{"formula": "ordered TiGe0.25Si1.75", "sg": "I212121", "xc": "r2SCAN", "temperature derivative of thermal pressure in the a direction at room temperature [MPa/K]": 3.8, "temperature derivative of thermal pressure in the b direction at room temperature [MPa/K]": 4.3, "c-axis thermal pressure coefficient at room temperature [MPa/K]": 4.2}